1. Ag6MgSn (No. 123): DFT (r2SCAN) bulk modulus 89 GPa